With LAK, we obtain for HfZrTiNi (I4/mmm) (remark: doubtful: it includes the strain energy of another functional's geometry) an enthalpy of formation of -0.08 eV/atom. With PBEsol+D3, we obtain for H₃LiOS (C2/m) (remark: doubtful: it includes the strain energy of another functional's geometry) an enthalpy of formation of -0.95 eV/atom. With MACE-MPA-0 (machine-learned potential), we obtain for C₄HfV₃ (R3̄m) an enthalpy of formation of -0.51 eV/atom. With GGA-PBEsol, we obtain for ordered Zr₀.₂₅Ti₀.₇₅N (I4/mmm) an enthalpy of formation of -1.87 eV/atom.